DFT results

Within HSE06, HfTe2 (R-3m) is found to have a theoretical E_gap of 0.00 eV. Within r²SCAN, Tl2AgAl3F12 (thallium silver aluminum fluoride) (R-3m, rhombohedral) is found to have an aluminum 3p occupation number per atom of 0.5, an occupied Al 3p band centre relative to the VBM of -5.95 eV, a fluorine 2p occupation number per atom of 5.7 and an occupied F 2p band centre relative to the VBM of -4.41 eV.